First-principles data

Task: estimate the SevenNet-0+D3(BJ) (machine-learned potential) result for SiHF3 (space group Cmc21) (6 GPa).
Answer: lowest q = 0 optical phonon frequency ν_opt (minus sign if imaginary) 45.50 cm-1

Task: estimate the rMS-RPBEl result for SnMg3SrN4 (space group Cm) ((001) biaxial strain, ε = +1.5%).
Answer: strain energy per atom 2.720 meV/atom and mean in-plane stress (negative in compression) 2.152 GPa

Q: What does GFN1-xTB (tight binding) give for AlGa4As5 (space group I-4m2)?
A: The θD from the mean sound velocity is 282.3 K.

Q: What does SCAN give for AlAuSe2 (space group R-3m) (in the unit cell of AuAlS2)?
A: The calculated minimum vertical band gap is 2.209 eV.

Q: What does vdW-DF-cx give for Al4Re3MnY2C2 (space group Fmmm)?
A: The N(E) within ~0.4 eV of EF is 0.554 states/eV per atom, the near-EF spin polarization is -2.73 % and the largest single-site spin moment (m_max) is 1.595 Bohr magnetons.

Q: What does PET-MAD-S 1.6 (machine-learned potential) give for AuSrBaAs (space group F-43m)?
A: The bulk elastic modulus is 42 GPa.

Q: What does PET-OMat-S (machine-learned potential) give for Gd3RhZn2 (space group P4/mmm)?
A: The bulk elastic modulus is 61 GPa.

Task: estimate the r²SCAN result for Sr2GeAl7 (space group P-4m2).
Answer: N(E) within ~0.2 eV of EF 0.239 states/eV per atom

Q: What does r²SCAN give for In4PAsBi2 (space group P-42m)?
A: The atomic volume is 32 Å³ per atom.

Task: estimate the WC result for SnBe2SiP4 (space group I-4) ((001) biaxial strain, ε = +3%).
Answer: calculated VBM–CBM gap 1.0 eV

Q: What does GGA-PBEsol give for Ag2CdGeS2Se2 (space group C2)?
A: The shear modulus (VRH average) is 16.13 GPa, the Hill-averaged Young's modulus is 44.30 GPa, the highest Gamma-point phonon wavenumber of the calculated cell is 353.4 cm-1, the Voigt-Reuss-Hill Poisson ratio ν_VRH is 0.373, the vL (polycrystal) is 3.836 km/s and the speed of sound (shear waves, polycrystal) is 1.725 km/s.

Q: What does HSE06 give for Cr3Rb3TeS5 (space group Cm)?
A: The magnetization M is 0.8 μ_B/atom.

Task: estimate the GGA-PBEsol result for PtCo5 (space group Cmmm).
Answer: vL (polycrystal) 5.768 km/s, speed of sound (shear waves, polycrystal) 3.115 km/s and θD from the mean sound velocity 461.3 K

Task: estimate the r²SCAN result for cristobalite-type BPO4 (space group I-4) (4 GPa).
Answer: C33 200.8 GPa, C44 81.01 GPa, Voigt-Reuss-Hill Poisson ratio ν_VRH 0.161, vL (polycrystal) 7.599 km/s, speed of sound (shear waves, polycrystal) 4.830 km/s and θD from the mean sound velocity 736.4 K

Task: estimate the r2SCAN+rVV10 result for ThCr2Si2-type Ru2BaAs2.
Answer: atomic volume 21 Å³ per atom

Q: What does r²SCAN give for Y2O2ClBr (space group P4mm) (in the unit cell of La2O2ClBr)?
A: The calculated minimum vertical band gap is 4.776 eV.